{"formula": "SnSi5C2", "sg": "Pmm2", "case": "+3.6% shear strain between [010] and [100]", "xc": "DFT-HSE06", "theoretical band gap [eV]": 0.0}
{"formula": "Sr₂HfPbO₆", "sg": "R3", "xc": "DFT-r2SCAN", "remark": "doubtful", "theoretical band gap [eV]": 3.0}
{"formula": "C₁₆H₄Cl₄N₄", "sg": "P1̄", "xc": "HSE06+D3(BJ)", "theoretical band gap [eV]": 2.3}
{"formula": "YScCu₂O₄", "sg": "P3̄m1", "case": "-2.4% biaxial strain in the (0001) plane", "xc": "DFT-r2SCAN", "theoretical band gap [eV]": 2.7}
{"formula": "spinel nickel orthogermanate", "case": "+3% uniaxial strain along [110], other dimensions held", "xc": "vdW-DF2", "theoretical band gap [eV]": 0.7}
{"formula": "Cu₆PbWSe₈", "sg": "F4̄3m", "xc": "DFT-HSE06", "theoretical band gap [eV]": 0.2}
{"formula": "Fe2GaC", "sg": "P-6m2", "xc": "DFT-HSE06", "theoretical band gap [eV]": 0.0}
{"formula": "Ta2Se3", "sg": "P21/m", "case": "+1.5% biaxial strain in the (100) plane", "xc": "DFT-r2SCAN", "theoretical band gap [eV]": 0.0}
{"formula": "Cd2HgC3N6", "sg": "C2/m", "xc": "DD-r2SCANH", "theoretical band gap [eV]": 3.0}
{"formula": "C₆H₄F₈N₂O₆", "sg": "P1̄", "case": "+1.6% biaxial strain in the (100) plane", "xc": "GW (G0W0@HSE06)", "theoretical band gap [eV]": 9.7}
{"formula": "Cd2Hg4S3Se3", "sg": "Cm", "case": "-2.4% biaxial strain in the (100) plane", "xc": "DFT-HSE06", "theoretical band gap [eV]": 0.5}
{"formula": "Mg2AlSbN4", "sg": "Pmn21", "case": "-0.75% uniaxial strain along [001]", "xc": "OFR2", "theoretical band gap [eV]": 1.8}